stannite Ag2ZnSiS4 by PET-OMat-S (machine-learned potential) → lowest optical phonon frequency at Γ (imaginary shown as negative) 48.24 cm⁻¹, orientation-averaged phonon thermal conductivity at room temperature 1.075 W/(m·K), κL (⊥ c, 300 K) 1.185 W/(m·K), c-axis phonon thermal conductivity κph at room temperature 0.854 W/(m·K), mean phonon thermal conductivity κph at room temperature, excluding phonon-isotope scattering 1.082 W/(m·K)